{"compound": "Sb2Se2ICl", "space_group": "C2/m", "method": "MACE-MPA-0+D3(BJ) (machine-learned potential)", "average volume per atom [Å³/atom]": 30}
{"compound": "Mg2Zn3SSe4", "space_group": "Cm", "method": "PBEsol", "average volume per atom [Å³/atom]": 23}